Simulation summary

* Cd2BeTe3 in Cmc21: r2SCAN+rVV10 G 20 GPa, Young's modulus of elasticity 52 GPa
* Li$_{5}$SbO$_{5}$ in #12: r2SCAN+rVV10 G 39 GPa, Young's modulus of elasticity 100 GPa
* CaMgNi$_{3}$B in #191: r2SCAN+rVV10 G 56 GPa, Young's modulus of elasticity 142 GPa
* CsRu$_{2}$S$_{2}$ in #139: r2SCAN+rVV10 G 47 GPa, Young's modulus of elasticity 116 GPa
* NaLaFeH$_{6}$ in #216: DFT-r2SCAN G 40 GPa, Young's modulus of elasticity 99 GPa
* orthorhombic perovskite yttrium scandate: DFT-r2SCAN G 89 GPa, Young's modulus of elasticity 230 GPa
* NaCl-type scandium monoselenide: DFT-r2SCAN G 45 GPa, Young's modulus of elasticity 116 GPa
* Li$_{2}$MgCdP$_{2}$ in #115: r2SCAN+rVV10 G 43 GPa, Young's modulus of elasticity 105 GPa
* Ac$_{2}$SnTe in #141: r2SCAN+rVV10 G 28 GPa, Young's modulus of elasticity 71 GPa
* ScSnTe$_{3}$ in #11: r2SCAN+rVV10 G 13 GPa, Young's modulus of elasticity 34 GPa
* Sc5C in R-3m: DFT-r2SCAN G 38 GPa, Young's modulus of elasticity 95 GPa
* Hf2Mn in Fd-3m: DFT-r2SCAN G 61 GPa, Young's modulus of elasticity 152 GPa
* Mg$_{2}$Be$_{17}$ in #166: r2SCAN+rVV10 G 96 GPa, Young's modulus of elasticity 219 GPa
* Pd5TlS in P4/mmm: DFT-r2SCAN G 34 GPa, Young's modulus of elasticity 96 GPa
* Ti4GaC3 in P63/mmc: DFT-r2SCAN G 149 GPa, Young's modulus of elasticity 353 GPa
* SrZnSnSe$_{4}$ in #40: r2SCAN+rVV10 G 20 GPa, Young's modulus of elasticity 50 GPa
* Bi$_{3}$AsTe$_{6}$ in #160: DFT-r2SCAN G 14 GPa, Young's modulus of elasticity 34 GPa
* Ca$_{3}$MoO$_{6}$ in #148: DFT-r2SCAN G 52 GPa, Young's modulus of elasticity 135 GPa
* LuYO$_{3}$ in #62: r2SCAN+rVV10 G 74 GPa, Young's modulus of elasticity 194 GPa
* MgHg2Cd2Te5 in I-4m2: DFT-r2SCAN G 14 GPa, Young's modulus of elasticity 37 GPa
* CeIr3B2 in P6/mmm: DFT-r2SCAN G 126 GPa, Young's modulus of elasticity 325 GPa
* AlFe2Tm in Pmma, no. 51: DFT-r2SCAN G 58 GPa, Young's modulus of elasticity 144 GPa
* CoNiB in #69: DFT-r2SCAN G 124 GPa, Young's modulus of elasticity 323 GPa
* Cu3TaSe2S2 in Cmm2: DFT-r2SCAN G 26 GPa, Young's modulus of elasticity 64 GPa